Simulation summary

crystal & space group & theory & remark & direct-transition absorption onset at α = 1 × 10⁴ cm⁻¹ [eV] & computed absorption onset relative to the band gap [eV] & direct-transition absorption onset at α = 10 × 10⁴ cm⁻¹ [eV] & absorption coefficient at 589 nm from direct transitions [per μm] & ideal solar cell efficiency η (thickness L = 0.5 μm, direct absorption) [%] \\
\hline
Na$_{2}$PbC$_{2}$O$_{6}$ & R-3 & r2SCAN shifted to the HSE06 gap + SOC & - & 4.59 & 0.18 & 4.65 & 0.00 & 0.0 \\
SrBa$_{2}$Si$_{6}$O$_{12}$N$_{2}$ & P-3 & r2SCAN shifted to the HSE06 gap & - & 7.12 & 0.78 & 8.03 & 0.00 & 0.0 \\
barium strontium tin oxide (Ba$_{3}$SrSn$_{2}$O$_{6}$) & P-3m1 & r2SCAN shifted to the HSE06 gap & - & 3.07 & 0.37 & 3.18 & 0.00 & 3.2 \\
CsPbErCl6 & P312 & r2SCAN+rVV10 shifted to the HSE06 gap & 4f levels left out & 5.69 & 0.14 & 5.72 & 0.00 & 0.0 \\
rubidium potassium hafnium oxide (RbKHfO$_{3}$) & C2/c & r2SCAN shifted to the HSE06 gap & - & 5.21 & 0.34 & 6.67 & 0.00 & 0.0 \\
InScO$_{2}$Cl$_{2}$ & Pmm2 & r2SCAN+rVV10 shifted to the HSE06 gap & - & 5.28 & 0.49 & 5.88 & 0.00 & 0.0 \\
thallium calcium cerium bromide (TlCaCeBr$_{6}$) & P-31c & r2SCAN+U shifted to the HSE06 gap & - & 5.77 & 1.25 & 7.00 & 0.00 & 0.0 \\
TiNaIO$_{6}$ & P-31c & r2SCAN shifted to the HSE06 gap & - & 4.32 & 0.45 & 4.89 & 0.00 & 0.0 \\
Hg$_{2}$MoO$_{6}$Se & Pbcm & r2SCAN shifted to the HSE06 gap & - & 3.16 & 0.09 & 3.22 & 0.00 & 3.0 \\
C14H14Cl2N2O4 & P-1 & r2SCAN+rVV10 shifted to the HSE06 gap & - & 5.13 & 0.21 & 5.35 & 0.00 & 0.0 \\
Cs2LiRhH6 & P-3m1 & r2SCAN shifted to the HSE06 gap & - & 4.96 & 0.33 & 5.56 & 0.00 & 0.0 \\
Mg2CrV3O11 & P-1 & r2SCAN+U shifted to the HSE06 gap & - & 3.79 & 0.06 & 4.29 & 0.00 & 0.3 \\
magnesium nickel cobalt oxide (Mg$_{30}$NiCoO$_{32}$) & P4/mmm & r2SCAN+U shifted to the HSE06 gap & - & 5.31 & 0.58 & 6.76 & 0.00 & 0.0 \\
CmV(PO$_{4}$)$_{2}$ & C2 & r2SCAN+U shifted to the HSE06 gap & - & 4.87 & 1.40 & 5.10 & 0.00 & 0.2 \\
Ca$_{2}$P$_{2}$S$_{6}$ & P2$_{1}$/c & r2SCAN shifted to the HSE06 gap & - & 4.35 & 0.13 & 4.50 & 0.00 & 0.0 \\
C16H28N10NiO10 & P-1 & r2SCAN+rVV10 shifted to the HSE06 gap & - & 5.55 & 0.58 & 6.17 & 0.00 & 0.0 \\